First-principles data

DD-r²SCAN run on wurtzite GaN [P63mc], As on N's site next to a vacancy of N, net spin 0 μB at charge +1 and 1 μB at charge 0, in a metastable form at charge +1 (remark: such barriers missed their lab check, and real ones can be far lower) finished: Marcus barrier for electron capture in charge state +1 = 0.00 eV, height of the crossing point above the initial-state minimum in the configuration coordinate diagram, hole capture at q = 0 = 1.78 eV, Eb (Marcus), hole capture, q = 0 = 1.33 eV
hybrid DFT (HSE06) run on monoclinic hafnium dioxide [P21/c], oxygen divacancy (VO–VO), 3-fold Hf-coordinated O site (mean distance 2.08 Å) and 3-fold Hf-coordinated O site (mean distance 2.08 Å), total magnetic moment 1 μB for q = +3 and 0 μB for q = +2 (remark: the pair isn't bound at some charges; such barriers missed their lab check, and real ones can be far lower) finished: Marcus barrier for electron capture in charge state +3 = 0.55 eV
DFT (r2SCAN) run on monoclinic ZrO2 [P21/c], Tc on Zr's site, net spin 2 μB at charge -3 and 1 μB at charge -4, in a metastable form at charge -4 (remark: one charge is never the lowest (negative U); the spin is unsure; one charge would lose its carrier to a band; the host also self-traps holes; from an extrapolated curve; such barriers missed their lab check, and real ones can be far lower) finished: Eb (Marcus), hole capture, q = -4 = 2.38 eV
HISS run on zinc-blende GaAs [F-43m], Zn on Ga's site next to a vacancy of Ga, net spin 1 μB at charge -1 and 0 μB at charge -2 (remark: the same atoms are lower as another defect; the spin is unsure; the pair isn't bound at some charges; such barriers missed their lab check, and real ones can be far lower) finished: Marcus barrier for electron capture in charge state -1 = 0.45 eV, Eb (Marcus), hole capture, q = -2 = 0.13 eV
DFT (r2SCAN) run on wurtzite AlN [P63mc], Si on Al's site next to a vacancy of Al, net spin 2 μB at charge +2 and 3 μB at charge +1, in a metastable form at charge +2 (remark: may be a broken-symmetry spin state; the spin is unsure; the pair isn't bound at some charges; one charge would lose its carrier to a band; from an extrapolated curve; such barriers missed their lab check, and real ones can be far lower) finished: Eb (Marcus), hole capture, q = +1 = 0.36 eV